Simulation summary

AgCuGa2O4 [P-6m2, #187], (0001)-plane biaxial strain: -3.6%, cell clamped out of plane / WC / calculated band gap: 0.62 eV
NaLa2TaO6 [P21/c], -1.6% biaxial strain in the (010) plane / HSE / calculated band gap: 5.66 eV